With hybrid DFT (HSE06), we obtain for an O atom occupying a S lattice site in triclinic BaAg2SiSTe3 (P1) (1 out of 4) a theoretical widest gap near the Fermi level of 1.426 eV and a theoretical gap between filled and empty levels of 1.426 eV.

Calculations on a neutral Ta vacancy (site 1 of 3) in TiTa3Mo4 (P4/mmm) (32-atom cell) with DFT (r2SCAN) yield a density of states within about 0.4 eV of the Fermi level of 0.904 states/eV per atom.

With hybrid DFT (HSE06), we obtain for a P atom occupying a Sn lattice site in orthorhombic calcium orthostannate (Ca2SnO4) (Pbam) (1 out of 4) a substitution energy of 1.99 eV.

With DFT (LDA), we obtain for a Gd atom occupying an In lattice site in zinc blende indium(III) antimonide (1 out of 16) (remark: doubtful) a net spin moment of the cell of 7.248 μB and a largest spin moment on one atom of 7.229 μB.

With optB88-vdW, we obtain for the (001) facet of monoclinic Rb2MoO2S2 (C2/c) (film thickness 8.4 Å) an ionization energy of 5.87 eV.

Calculations on neutral Bi on the Ca site in tetragonal Ca2GaBi4 (I4/mmm) (28-atom cell, chemical potentials of the pure elements) with DFT-PBEsol yield a formation energy of 2.39 eV.

Calculations on a slab cut parallel to the (001) plane of CaMgS2 (~8 Å thick, indexed on the ordered crystal's axes, outermost Mg replaced by Cd) with HISS yield an ionization energy of 6.07 eV.

With DFT-PBEsol, we obtain for rhombohedral CsRb2Ag3As2 (R-3m) an elastic constant C44 of 13.17 GPa, a Poisson's ratio (Hill average) of 0.294, a longitudinal speed of sound in a polycrystal of 2.675 km/s, a transverse speed of sound in a polycrystal of 1.445 km/s and an elastic Debye temperature of 155.2 K.

Calculations on Sb substituting for Ir in IrGe4 (P3121) (1 in 6) with DFT (r2SCAN) yield a density of states within about 0.4 eV of the Fermi level of 0.278 states/eV per atom.

Calculations on the neutral Ne interstitial in monoclinic Au8In3 (C2/m) (33-atom simulation cell, In-rich chemical potentials) with DFT (r2SCAN) yield a formation energy of 3.22 eV.

With rev-vdW-DF2, we obtain for Nb substituting for Hf in HfZrSn (P31m) (1 in 9) a density of states within about 0.4 eV of the Fermi level of 0.583 states/eV per atom.

With PBEsol+DMFT, we obtain for orthorhombic TaWV2S8 (Pmm2) a largest lasting moment of a d shell in the paramagnet of 0.868 μB and a largest instantaneous moment of a d shell of 1.942 μB.

Calculations on rhombohedral Nb3Mo3PbSi (R3) with WC yield a density of states within about 0.4 eV of the Fermi level of 0.498 states/eV per atom.

With GAM, we obtain for the (100) facet of monoclinic Ag2Ga2SSe3 (C2) (film thickness 16.3 Å) (remark: doubtful: it includes the strain energy of another functional's geometry) a surface energy of 0.45 J/m2.

With DFT (r2SCAN), we obtain for a Ba atom occupying a Sr lattice site in scheelite-type strontium molybdate (1 out of 8) a substitution energy of 0.24 eV.

Calculations on the (001) surface of BaLa2SnO6 (P21/c) (13.1 Å film) with hybrid DFT (HSE06) yield an ionization energy of 4.56 eV.